{"compound": "Ga2 N1 Sb1", "space_group": "Pmc21", "method": "HSEsol+SOC", "DOS within ~0.2 eV of EF [states/eV per atom]": 0.119}
{"compound": "Li4Se3S", "space_group": "P3m1", "method": "HSE06 hybrid DFT", "calculated density [g/cm^3]": 3.315, "mean NN distance [Å]": 2.514, "lattice constant a [Å]": 4.134, "c-axis length [Å]": 10.04, "avg. NN distance at the Li site (6 neighbors) [Å]": 2.699}
{"compound": "B2 Mg1 S3 Se1", "space_group": "Cm", "method": "PET-OMat-S+D3(BJ) (machine-learned potential)", "lowest zone-center optical phonon frequency (negative if imaginary) [cm⁻¹]": 57.11}
{"compound": "beryllium magnesium zinc telluride BeMg2Zn2Te5", "space_group": "R3m", "system": "uniaxial strain ∥ [1-100]: -1.2%", "method": "HSE06 hybrid DFT", "calculated min. direct gap [eV]": 2.626}
{"compound": "PbZn3Se3Te", "space_group": "R3m", "method": "PBEsol+D3(BJ)", "formation enthalpy [eV/atom]": -0.38}
{"compound": "C4 Ge2 Pb1 Si5", "space_group": "P3m1", "method": "MS1", "DOS within ~0.4 eV of EF [states/eV per atom]": 0.125}
{"compound": "As3 Ga1 In6 Sb4", "space_group": "Cm", "system": "under 4 GPa", "method": "DFT (PBEsol)", "calculated E_gap [eV]": 0.00}
{"compound": "Cd3 Hg1 S2 Te2", "space_group": "P3m1", "system": "uniaxial strain ∥ [0001]: +1%", "method": "DFT (PBEsol)", "remark": "without LO-TO splitting", "top zone-centre optical mode [cm⁻¹]": 271}
{"compound": "intermetallic ScTi5", "space_group": "P-62m", "method": "OFR2", "formation enthalpy [eV/atom]": 0.03}
{"compound": "yttrium tungsten nitride YWN3", "space_group": "R3c", "system": "uniaxial strain ∥ [11-20]: -1%", "method": "PET-OMat-S+D3(BJ) (machine-learned potential)", "volume [Å³ per atom]": 12.1}
{"compound": "intermetallic Ti6InBi", "space_group": "P-6m2", "method": "HSE03", "DOS within ~0.4 eV of EF [states/eV per atom]": 0.936, "highest zone-center phonon frequency of the computed cell [cm⁻¹]": 270.9}
{"compound": "N4 Nb3 O4 Ta1", "space_group": "P1", "method": "DFT (PBEsol)", "volume [Å³ per atom]": 10.6}
{"compound": "Al1 B1 In2 N4", "space_group": "I-4", "system": "uniaxial strain ∥ [110]: +1%", "method": "PET-OMat-S (machine-learned potential)", "volume [Å³ per atom]": 11.5}
{"compound": "yttrium indium fluoride YInF4", "space_group": "C2/c", "method": "DFT (PBEsol)", "calculated E_gap [eV]": 2.76}
{"compound": "intermetallic Nb2Ni", "space_group": "P63/mmc", "method": "DFT (PBEsol)", "Debye temperature ΘD from the average sound velocity [K]": 302.7}
{"compound": "tantalum diantimonide (TaSb2)", "space_group": "P4/nmm", "system": "at the lattice parameters of HfSb2", "method": "DFT (PBEsol)", "ρλ figure of merit for c-axis transport [10⁻¹⁶ Ω m²]": 29.96}
{"compound": "Co4Ni3Pt3Cu2", "space_group": "I4/mmm", "method": "EAM (force field)", "Hill-averaged shear modulus GH [GPa]": 57.37, "E_Hill [GPa]": 156.2, "highest zone-center phonon frequency of the computed cell [cm⁻¹]": 279.8, "ΔE_mix vs. P4/mmm Co2Pt3Cu and P4/mmm Co2Ni3Cu [meV/atom]": -38.99, "polycrystalline Poisson's ratio ν (Hill average)": 0.362, "polycrystalline longitudinal sound velocity [km s⁻¹]": 4.473}
{"compound": "rubidium gold chloride Rb2AuCl", "space_group": "R3m", "method": "PET-OMat-S (machine-learned potential)", "volume [Å³ per atom]": 41.0}
{"compound": "intermetallic MgInZr8Cu2", "space_group": "I4/mmm", "method": "DFT (PBEsol)", "DOS within ~0.4 eV of EF [states/eV per atom]": 0.832, "Hill-averaged shear modulus GH [GPa]": 41.68, "E_Hill [GPa]": 109.5, "highest zone-center phonon frequency of the computed cell [cm⁻¹]": 253.2, "ΔE_mix vs. P4/mmm MgZr4Cu and P4/mmm InZr4Cu [meV/atom]": -18.64, "polycrystalline Poisson's ratio ν (Hill average)": 0.313}
{"compound": "Ge1 Si1 W1", "space_group": "P4/mmm", "method": "PET-OMat-S (machine-learned potential)", "remark": "without LO-TO splitting", "top zone-centre optical mode [cm⁻¹]": 409}
{"compound": "calcium magnesium telluride CaMg3Te4", "space_group": "P-43m", "method": "GW (G₀W₀@r2SCAN)", "calculated E_gap [eV]": 3.90}
{"compound": "lead tin selenide PbSnSe2", "space_group": "Cm", "method": "r2SCAN+rVV10", "volume [Å³ per atom]": 28.8}
{"compound": "Al2 As4 In4 N1 Sb1", "space_group": "Pm", "system": "uniaxial strain ∥ [100]: +1.5%", "method": "r2SCAN meta-GGA", "volume [Å³ per atom]": 25.2}
{"compound": "Pb2CdS2Se", "space_group": "P3m1", "method": "r2SCAN+SOC", "formation enthalpy [eV/atom]": -0.60}
{"compound": "tantalum germanide Ta5Ge", "space_group": "Cmmm", "system": "at the lattice parameters of Ta5Sn", "method": "PET-OMAD-S (machine-learned potential)", "remark": "without LO-TO splitting", "top zone-centre optical mode [cm⁻¹]": 182}
{"compound": "ordered HgSe0.75S0.25", "space_group": "Amm2", "system": "under 1 GPa", "method": "r2SCAN meta-GGA", "largest S–ligand distance in the first coordination shell [Å]": 2.629, "relative volume change [%]": -2.071}
{"compound": "lithium lanthanum aluminum oxide Li2LaAlO4", "space_group": "I-42m", "system": "under biaxial strain of +2.4% in the (110) plane, other dimensions fixed", "method": "r2SCAN+D3(BJ)", "strain energy [meV/atom]": 10.34, "average in-plane normal stress (+ tensile, − compressive) [GPa]": 5.847}
{"compound": "intermetallic Nb4Cu", "space_group": "C2/m", "method": "r2SCAN meta-GGA", "volume [Å³ per atom]": 16.9}
{"compound": "K3 Se1 Ta1 Te3", "space_group": "R3m", "method": "DFT (PBEsol)", "formation enthalpy [eV/atom]": -0.81}
{"compound": "Al3 As2 B1 P2", "space_group": "Fmm2", "method": "PET-OMat-S (machine-learned potential)", "volume [Å³ per atom]": 19.5}
{"compound": "As3 Ga2 In2 Sb1", "space_group": "R3m", "method": "DFT (PBEsol)", "formation enthalpy [eV/atom]": -0.18}
{"compound": "Br2 Fr3 H1", "space_group": "P-3m1", "method": "DFT (PBEsol)", "volume [Å³ per atom]": 43.7}